Formula & Case & Functional & Remark & ⁷¹Ga C_Q [MHz] & Electric field gradient asymmetry parameter \\
\hline
InGaZnO₄ (amorphous, low density, 4.75 g/cm³) & Ga atom (neighbours O at 1.81, 1.83 and 1.91 Å; H at 1.64 Å; nearest metal In at 3.14 Å; 1.64 Å from the defect) at an O vacancy holding two H (charge +2; as one H on metal and a hydroxyl; the missing O was bonded to 2 In and 1 Ga; nearest metals Ga at 1.7 Å, In at 2.0 Å, In at 2.4 Å, Ga at 3.3 Å and Zn at 3.8 Å) & LAK on r²SCAN geometries & such values missed their lab check; a learned potential made the glass & 20.7 & 0.52 \\